Computed values

HISS run on O-vacancy defect near the interface of an amorphous SiO₂ film on amorphous InGaZnO₄ (model #2), layer: amorphous InGaZnO₄, distance from interface 2: 3.4 Å, bonded atoms: 1 Ga + 1 In + 1 Zn (remark: one site in one model; the glass itself may hold the carrier; includes a wider rearrangement of the stack; a lower structure may be missing; the same calculation in HSE06 missed its lab check) finished: transition level above valence band of amorphous InGaZnO4 (+2/0) = 2.86 eV